| Crystal | Symmetry | System | Functional | Result | measured |
|---|---|---|---|---|---|
| Os2PtB | P-3m1 | - | r2SCAN | density 19.36 g/cm³; energy above competing phases 118 meV/atom; cohesive energy 7.08 eV/atom; states at Fermi level 0.50 per eV per atom | - |
| BeCsO4P | Pnma | - | r2SCAN+rVV10 | density 4.03 g/cm³; energy above competing phases -93 meV/atom; cohesive energy 5.55 eV/atom | - |
| BaRb3SbTe | P-6m2 | - | r2SCAN+rVV10 | density 4.41 g/cm³; cohesive energy 2.75 eV/atom | - |
| Co3Sc2Si | R-3m | - | PBE | density 5.99 g/cm³; energy above competing phases 19 meV/atom; cohesive energy 5.24 eV/atom; states at Fermi level 0.98 per eV per atom | - |
| HfK4Te4 | Pnma | - | r2SCAN+rVV10 | density 3.80 g/cm³; energy above competing phases -10 meV/atom; cohesive energy 3.46 eV/atom | - |
| LiSbZn | F-43m | - | r2SCAN | density 5.27 g/cm³; energy above competing phases -47 meV/atom; cohesive energy 2.31 eV/atom | LiSbZn (GaGeLi type, P63mc): density 5.222 g/cm³ |
| CaN6 | Ccce | - | r2SCAN | density 2.20 g/cm³; energy above competing phases 138 meV/atom; cohesive energy 4.55 eV/atom | CaN6 (Fddd): density 2.2 g/cm³ |
| ClO28Re7Sr4 | P1 | NSP calculation | r2SCAN | density 4.61 g/cm³; cohesive energy 5.72 eV/atom | - |
| CdO4Se | Pmn21 | - | r2SCAN | density 5.23 g/cm³; energy above competing phases 8 meV/atom; cohesive energy 3.48 eV/atom | - |
| TaPt2Cu | I4/mmm | - | PBE | density 17.44 g/cm³; energy above competing phases -9 meV/atom; cohesive energy 6.25 eV/atom; states at Fermi level 0.38 per eV per atom | - |
| P5Sc | P21/m | - | r2SCAN | density 2.95 g/cm³; cohesive energy 4.03 eV/atom | - |
| Tl4SiO4 | P42/n | - | r2SCAN | density 7.55 g/cm³; energy above competing phases 74 meV/atom; cohesive energy 4.17 eV/atom | - |